Simulation summary

Task: estimate the r2SCAN meta-GGA result for monoclinic LiNa5O6 in Cm (remark: doubtful: the cell and its end members may not have kept one structure).
Answer: formation energy referenced to the C2/m phases of LiO and NaO 10.98 meV per atom